Computed values

Q: What does PBEsol give for Ni3Ag2Cu2 [C2/m]?
A: The density of states N(E) averaged over approximately EF ± 0.2 eV is 0.846 states/eV per atom, the spin polarisation of the electronic states near the Fermi level is -48.44 % and the largest on-site spin moment is 0.427 Bohr magnetons.

Q: What does r²SCAN give for In₈NAs₇ [R3, No. 146] (+1.5% shear strain between [1-100] and [0001])?
A: The ΔE vs. the undeformed cell is 0.513 meV/atom and the σ_shear is 0.454 GPa.

Task: estimate the PBEsol result for wurtzite lithium bromide [P6₃mc, No. 186] (at 3 GPa).
Answer: average electron effective mass 0.39 m_0

Q: What does PET-OMat-S (machine-learned potential) give for Sc₂RuRhCo₄C₂ [I4/mmm, No. 139]?
A: The bulk modulus K is 205 GPa.

Q: What does WC give for NbRh [P4/mmm, No. 123] (remark: doubtful: it includes the strain energy of another functional's geometry)?
A: The formation energy is -0.43 eV per atom.

Q: What does HSE06+D3(BJ) give for C₂Cl₁₆Si₆ [P1̄, No. 2] (remark: without LO-TO splitting)?
A: The highest Γ-point phonon frequency is 892 cm-1.

Task: estimate the r²SCAN result for Ga₂AlN₂As [Imm2, No. 44].
Answer: average volume per atom 14.4 A^3/atom

Q: What does HSE06 give for Ca₂ZnO₂I₂ [C2/m, No. 12]?
A: The calculated energy band gap is 4.10 eV.